With HSE06 hybrid DFT, we obtain for an In-on-Cd substitution (In_Cd) in ordered Cd0.5Zn0.5Te in P-4m2 a (+/0) donor level above the valence band of 1.80 eV and a (+/0) donor level below the conduction band of 0.01 eV.
Calculations on interstitial O in BaSr3O4 in Cmmm with r2SCAN with HSE06 band edges (remark: further charges may be stable) yield a (0/2-) transition level above the valence band of 2.58 eV and a (0/2-) transition level below the conduction band of 1.59 eV.
Calculations on an O-site vacancy (V_O) in Ra2B5O9I in Pnn2 (Wyckoff site 4c, atomic coordinates 0.23, 0.3, 0.05) with r2SCAN with HSE06 band edges (remark: further charges may be stable) yield a (2+/0) transition level above the valence band of 3.13 eV and a (2+/0) transition level below the conduction band of 2.21 eV.
Calculations on an O-on-Sb substitution (O_Sb) in Sr3AlSb3 in Cmce (site (0, 0.21, 0.39), multiplicity 8, Wyckoff letter f) with r2SCAN+rVV10 with HSE06 band edges yield a (+/-) transition level above the valence band of 0.74 eV and a (+/-) transition level below the conduction band of 0.28 eV.